First-principles data

[one-shot HSE06 on r2SCAN+rVV10 orbitals and geometries] free-standing (111) slab of polar orthorhombic (Pca21) HfO2 with 10 cation layers, P along c, adsorption of 1 OH⁻ on the P+ surface and 1 H⁺ on the P− surface per 45 Å² (remark: not checked against measurements; sensitive to the arrangement of H): IP − IP_bare (each from the bulk valence band edge and averaged over both faces) = -0.64 eV